Simulation summary

| Crystal | Symmetry | Method | Formation energy [eV/atom] |
|---|---|---|---|
| Cu8AlSi2 | Immm | r2SCAN | -0.08 |